Computed values

1. YBO<sub>3</sub> (yttrium orthoborate) [Pnma]: r²SCAN+U calculated density 4.09 g/cm³